Calculated properties

LDA gives Bi at the Te position (next to 1 Ag and 2 In) in tetragonal AgIn$_4$AlTe$_8$ (space group P$\bar{4}$2m) (1 of 16 replaced) (remark: doubtful: it includes the strain energy of another functional's geometry) a substitution energy of 0.93 eV.